First-principles data

monoclinic ordered Hf$_{0.5}$Zr$_{0.5}$O$_{2}$ (Pc, #7), O-site vacancy complexed with interstitial H, orthorhombic (polar), (001) planes occupied alternately by Hf and Zr, defect charge +1, O site with CN = 3, C1 local symmetry | r²SCAN (remark: the H fills the vacancy; the structure may be metastable in r2SCAN) | shortest H–Hf bond length at the defect 2.101 Å | net μ$_{spin}$ 0 Bohr magnetons
monoclinic HfO2 (P21/c), vacancy of O next to interstitial H, charge -1, at a 4-fold site of O, C1 symmetry | RPBE at r2SCAN's lattice | shortest H–Hf bond length at the defect 1.975 Å